compound	system	theory	remark	result
Rh(C<sub>2</sub>H<sub>4</sub>)<sub>2</sub>* → Rh(C<sub>2</sub>H<sub>4</sub>)* + C<sub>2</sub>H<sub>4</sub>* on the Al/Rh-terminated RhAl(110) surface with 11.9 preadsorbed Al atoms/nm²	supercell area of 1.01 nm²	harmonic transition-state theory on rev-vdW-DF2	this method missed its lab check on clean surfaces' barriers	lg(k<sub>fwd</sub>/s⁻¹) at 200 °C 9.2; lg(k<sub>fwd</sub>/s⁻¹) at 300 °C 9.6; lg(k<sub>fwd</sub>/s⁻¹) at 400 °C 9.9; base-10 logarithm of the per-site reverse rate constant in s⁻¹ at 300 °C and unit coverages 1.2
reaction Al(N(CH3)2)3* → Al(N(CH3)2)2* + N(CH3)2* on Al-terminated θ-CuAl2(001) precovered with 3.8 N(CH3)2 per nm²	supercell area of 1.83 nm²	harmonic transition-state theory on r2SCAN+rVV10//rev-vdW-DF2	the same calculation in rev-vdW-DF2 missed its lab check on clean surfaces' barriers; the surface itself rearranges; the layer rearranges into a higher form than its reference, and a lower one may exist; may be too fast, as any rise to the separated fragments isn't counted	lg(k<sub>fwd</sub>/s⁻¹) at 200 °C 6.0; lg(k<sub>fwd</sub>/s⁻¹) at 300 °C 7.2; lg(k<sub>fwd</sub>/s⁻¹) at 400 °C 8.0; log₁₀ of the reaction probability per gas-surface collision at 300 °C, without blocking by the layer -7.6
Ir(acac)(CO)<sub>2</sub>* → Ir(CO)<sub>2</sub>* + acac* on Ir(211)/NH (7.7 NH per nm²)	1.82 nm² cell, acac: acetylacetonate	harmonic transition-state theory on r2SCAN+rVV10//rev-vdW-DF2	the same calculation in rev-vdW-DF2 missed its lab check on clean surfaces' barriers; it may split as it lands; may be too fast, as any rise to the separated fragments isn't counted	lg(k<sub>fwd</sub>/s⁻¹) at 200 °C 9.0; lg(k<sub>fwd</sub>/s⁻¹) at 300 °C 9.7; lg(k<sub>fwd</sub>/s⁻¹) at 400 °C 10.2
the reaction Si2H6* → 2 SiH3* on Mo(110) precovered with 3.6 Br per nm²	1.12 nm² cell	harmonic transition-state theory on r2SCAN+rVV10//rev-vdW-DF2	the same calculation in rev-vdW-DF2 missed its lab check on clean surfaces' barriers; an adsorbate has partly split; it may split as it lands; the barrier may be far too high, as the path may not begin at the reactant's lowest pose; only an estimate, as no saddle converged	lg(k<sub>fwd</sub>/s⁻¹) at 200 °C 7.7; lg(k<sub>fwd</sub>/s⁻¹) at 300 °C 8.6; lg(k<sub>fwd</sub>/s⁻¹) at 400 °C 9.2
*AlH(CH<sub>3</sub>)<sub>2</sub>I + *Cu → *Al(CH<sub>3</sub>)<sub>2</sub>I + *CuH on CuAl(001) (η2, Al/Cu-terminated, cell axes b < c < a)	-	harmonic transition-state theory on r2SCAN+rVV10//rev-vdW-DF2	the same calculation in rev-vdW-DF2 missed its lab check on barriers; the saddle is only one stage's, and another may be higher; the barrier may be too low, as DFT didn't follow the whole path; DFT didn't follow the whole path	log10 of the site-normalized forward rate constant in s⁻¹ at unit coverages, 200 °C 12.8; log10 of the site-normalized forward rate constant in s⁻¹ at unit coverages, 300 °C 12.7; log10 of the site-normalized forward rate constant in s⁻¹ at unit coverages, 400 °C 12.6; base-10 logarithm of the per-site reverse rate constant in s⁻¹ at 300 °C and unit coverages 6.7
reaction Rh(acac)(cod)* → Rh(cod)* + acac* on Rh(111) precovered with 4.5 C2H5 per nm²	1.57 nm² cell, acac: acetylacetonate, cod: 1,5-cyclooctadiene	harmonic transition-state theory on rev-vdW-DF2	this method missed its lab check on clean surfaces' barriers; the barrier may be too high, as the path starts above the reactants' lowest state; may be too fast, as any rise to the separated fragments isn't counted	lg(k<sub>fwd</sub>/s⁻¹) at 200 °C -4.2; lg(k<sub>fwd</sub>/s⁻¹) at 300 °C -1.7; lg(k<sub>fwd</sub>/s⁻¹) at 400 °C 0.1; log₁₀ of the reaction probability per gas-surface collision at 300 °C, without blocking by the layer -13.5
HF* → F* + H* on tetragonal WSi<sub>2</sub>(112), Si termination, F precoverage 16.9 nm⁻²	supercell area of 1.24 nm²	harmonic transition-state theory on RPBE//rev-vdW-DF2	the surface itself rearranges; the layer has a lower arrangement that the search missed; may include a further rebuilding of the surface	lg(k<sub>fwd</sub>/s⁻¹) at 200 °C -3.2; lg(k<sub>fwd</sub>/s⁻¹) at 300 °C -0.7; lg(k<sub>fwd</sub>/s⁻¹) at 400 °C 1.0
dissociation of adsorbed Co(CH<sub>2</sub>CHCH<sub>2</sub>)(CO)<sub>3</sub> into adsorbed Co(CH<sub>2</sub>CHCH)(CO)<sub>3</sub> and adsorbed H on the Si-terminated (111) surface of CoSi<sub>2</sub> precovered with 8.1 H per nm²	supercell area of 1.49 nm²	harmonic transition-state theory on RPBE//rev-vdW-DF2	the layer has a lower arrangement that the search missed; the barrier may be far too high, as the path may not begin at the reactant's lowest pose; may be too fast, as any rise to the separated fragments isn't counted; the reactant is unbound in this method, so this means little	lg(k<sub>fwd</sub>/s⁻¹) at 200 °C 6.2; lg(k<sub>fwd</sub>/s⁻¹) at 300 °C 7.6; lg(k<sub>fwd</sub>/s⁻¹) at 400 °C 8.5